DFT results

InLuYO<sub>2</sub> (I4mm)
functional: r2SCAN
ΔE<sub>f</sub>: -2.67 eV per atom

Y3Ir2Au (P4/mmm)
functional: MS-PBEl
ΔE<sub>f</sub>: -0.80 eV per atom

In<sub>6</sub>P<sub>2</sub>As<sub>3</sub>Sb (P3m1)
functional: optB86b-vdW
ΔE<sub>f</sub>: -0.13 eV per atom

ordered La<sub>3</sub>Zn<sub>2</sub>Al<sub>0.5</sub>Ga<sub>0.5</sub> (I4/mmm)
functional: PBEsol
ΔE<sub>f</sub>: -0.33 eV per atom

PbZrS<sub>3</sub>Se (Cmc2<sub>1</sub>)
functional: PET-OMat-S+D3(BJ) (machine-learned potential)
ΔE<sub>f</sub>: -0.93 eV per atom

Lu<sub>2</sub>Ba<sub>3</sub>O<sub>6</sub> (I4/mmm)
functional: vdW-DF-C09
remark: doubtful: it includes the strain energy of another functional's geometry
ΔE<sub>f</sub>: -3.34 eV per atom

Ta<sub>8</sub>Si<sub>3</sub>C (P422)
functional: MACE-MPA-0 (machine-learned potential)
ΔE<sub>f</sub>: -0.36 eV per atom

indium(II) selenide (C2/m)
functional: vdW-DF2
ΔE<sub>f</sub>: -0.50 eV per atom
measured: InSe (phase not stated): formation enthalpy = -120 kJ/mol

t-lanthanum orthovanadate
functional: optB88-vdW
remark: doubtful: it includes the strain energy of another functional's geometry
ΔE<sub>f</sub>: -3.38 eV per atom

Sn<sub>4</sub>Pt<sub>3</sub>Pd (Pm)
functional: PBEsol
ΔE<sub>f</sub>: -0.56 eV per atom

Cu<sub>4</sub>Sc<sub>3</sub>YSi<sub>4</sub> (C2/m)
functional: BEEF-vdW
ΔE<sub>f</sub>: -0.60 eV per atom

AlNiCu4 (P4/mmm)
functional: PBEsol
remark: doubtful: it relaxed to a cell whose proportions differ from the given one's by over 8%
ΔE<sub>f</sub>: -0.07 eV per atom

GaAlNAs (Pmn21)
functional: PBEsol+D4
ΔE<sub>f</sub>: -0.35 eV per atom

Zn<sub>6</sub>Ni<sub>3</sub>Rh<sub>2</sub>Co (Immm)
functional: HSE06
ΔE<sub>f</sub>: -0.27 eV per atom

BiSbOS<sub>2</sub> (P4/nmm)
functional: rVV10
ΔE<sub>f</sub>: -0.79 eV per atom

ZnLiRbS<sub>2</sub> (C2/c)
functional: PBEsol+D3(BJ)
remark: doubtful: it includes the strain energy of another functional's geometry
ΔE<sub>f</sub>: -1.22 eV per atom